First-principles data

According to RPBE//rev-vdW-DF2, the reaction MoCpN* → Mo(Cp)* + N* on Mo(111) has an activation barrier from the adsorbed reactant of 0.76 eV.

At the r2SCAN+rVV10//rev-vdW-DF2 level, the H-transfer step from adsorbed CH3CH(CH3)CH2C(CH3)CH3 to the Ru(10-15) surface, CH3CH(CH3)CH2C(CH3)CH3* → CH3CH(CH3)CHC(CH3)CH3* + H* (remark: the same calculation in rev-vdW-DF2 missed its lab check) shows an activation barrier from the adsorbed reactant of 0.16 eV.

According to rev-vdW-DF2, the H-transfer step from adsorbed CH3CH2O to the Rh(111) surface, CH3CH2O* → CH3CHO* + H* (remark: this method missed its lab check) has an activation barrier from the adsorbed reactant of 0.58 eV.